Calculations on CdGa2Te4 [P-42m] (on the lattice of MgGa2Te4) with HSE yield a calculated band gap of 1.37 eV.
With r²SCAN+D3(BJ), we obtain for Sc2S2Se [R-3m] a lattice constant a of 3.776 Å, a length of lattice vector c of 27.05 Å, a volumetric mass density of 3.474 g/cm3 and an average distance from each atom to its closest neighbor of 2.549 Å.
With r²SCAN, we obtain for Mn2Al3Ga3 [C222] (+2.4% biaxial strain in the (001) plane) a density of states within about 0.2 eV of the Fermi energy of 0.399 states/eV per atom, a near-EF spin polarization of 9.90 % and a maximum site-projected spin moment of 2.846 μ_B.
With r²SCAN, we obtain for orthorhombic CuIrSnSe₄ [Imma, #74] an average electron effective mass of 0.36 m_0.
With QSGW, we obtain for monoclinic Zn₂Sb₂O₇ [C2/m, #12] (uniaxially strained by +2.4% along [001]) a calculated band gap of 5.09 eV.
Calculations on monoclinic Mo₅Ru₃Ni₂ [Cm, #8] (at 2.5 GPa) with r²SCAN yield a density of states within about 0.2 eV of the Fermi energy of 0.890 states/eV per atom.
Calculations on fluorite americium(IV) oxide (under biaxial strain of +2.25% in the (001) plane, other dimensions fixed) with GGA-PBEsol yield a lowest zone-center optical phonon frequency (negative if imaginary) of 302.9 cm^-1.
With SevenNet-l3i5 (machine-learned potential), we obtain for tetragonal Y₄PtNi₃ [I4/mmm, #139] a G_Hill of 18.89 GPa, a modulus of elasticity (Hill average) of 52.77 GPa, a C11 of 111.0 GPa, a C12 of 79.33 GPa, a C13 of 64.31 GPa and a C33 of 127.2 GPa.
Calculations on rhombohedral PbHg₂ZnSe₄ [R3m, #160] (in the PbHg₂ZnS₄ lattice) with PBEsol0 yield a calculated band gap of 1.77 eV.
Calculations on rhombohedral Al₅Ga₂P₆As [R3m, #160] with r²SCAN yield an average electron effective mass of 0.34 m_0.
Calculations on Cd3Be2Se3Te2 [R3m] (at 4 GPa) with r²SCAN yield a volume per atom of 20.6 Å³/atom.
Calculations on tetragonal Ba₂Mg₅Si₃ [P4mm, #99] with PET-MAD-S 1.6 (machine-learned potential) yield a lowest zone-center optical phonon frequency (negative if imaginary) of 69.26 cm^-1.
With DFT-LDA, we obtain for tetragonal LiAgPbN₂ [P-4m2, #115] (remark: without LO-TO splitting) an ω_max(Γ) of 468 cm^-1.
With MACE-MPA-0 (machine-learned potential), we obtain for monoclinic CoIn₂Si₂ [C2/m, #12] a lowest zone-center optical phonon frequency (negative if imaginary) of 48.09 cm^-1.
With HSE, we obtain for Zr4TiC4 [I4/m] a calculated band gap of 0.00 eV.
Calculations on MnCo4Al2Cd [Pmmm] with HSE (remark: doubtful: the cell isn't fully relaxed) yield a density of states within about 0.2 eV of the Fermi energy of 0.337 states/eV per atom, a near-EF spin polarization of -25.76 % and a maximum site-projected spin moment of 3.887 μ_B.
With rVV10, we obtain for orthorhombic Fe₂OTeCl₂ [Pmmn, #59] (at 1 GPa) a volume per atom of 18.8 Å³/atom.
With r²SCAN+D3(BJ), we obtain for Y2ScIrGa3Sn2 [Amm2] an enthalpy of formation of -0.80 eV atom⁻¹.
Calculations on trigonal VSnS₂Se₂ [P-3m1, #164] with DFT-LDA yield a density of states within about 0.2 eV of the Fermi energy of 0.338 states/eV per atom, a near-EF spin polarization of 38.06 % and a maximum site-projected spin moment of 0.897 μ_B.
With HSE, we obtain for cubic ZnN [F-43m, #216] a density of states within about 0.2 eV of the Fermi energy of 0.622 states/eV per atom and an average Fermi velocity of 6.256 10⁵ m/s.
With HSE, we obtain for tetragonal Hf₂Co₂Au [P4/mbm, #127] a calculated band gap of 0.00 eV.
With r²SCAN, we obtain for orthorhombic Ag₂PtI₃Br [Amm2, #38] an average electron effective mass of 0.37 m_0.
With PET-OMat-S (machine-learned potential), we obtain for tetragonal La₃Cu [P4/mmm, #123] (remark: without LO-TO splitting) an ω_max(Γ) of 101 cm^-1.
With HSE, we obtain for argyrodite Li₆PS₅Cl a volume per atom of 20.4 Å³/atom.
Calculations on Ti2Au2AlTl [P-4m2] with DFT-LDA yield a volume per atom of 19.1 Å³/atom.
Calculations on CeSi [Pnma] (+1.6% uniaxial strain along [010], other dimensions held) with GGA-PBEsol yield a density of states within about 0.2 eV of the Fermi energy of 3.309 states/eV per atom, a near-EF spin polarization of 49.43 %, a maximum site-projected spin moment of 0.472 μ_B, an E_strained − E_unstrained of 2.242 meV per atom and a uniaxial stress σ (positive in tension) of 1.990 GPa.
With PET-OMAD-S (machine-learned potential), we obtain for monoclinic MgZnS₂ [Pm, #6] a volume per atom of 20.8 Å³/atom.
Calculations on CaTiP2O8 [C2/m] (+2.4% biaxial strain in the (100) plane) with CAM-B3LYP yield a calculated lowest direct band-gap energy E_dir of 7.238 eV and a median optical transition energy of 15.43 eV.
With r²SCAN, we obtain for rhombohedral Sc₄RuPd₂Zn [R-3m, #166] a calculated band gap of 0.00 eV.
With GGA-PBEsol, we obtain for MnFeCoNi5 [Amm2] (remark: doubtful: two programs disagree under PBEsol) a near-EF spin polarization of -12.39 %.
With rev-vdW-DF2, we obtain for SnPt2O6 [C2/m] (remark: doubtful) a hole effective mass (harmonic mean over directions) of 2.177 m_0.
With HSE, we obtain for YCuSe2 [C2/m] a calculated band gap of 2.09 eV.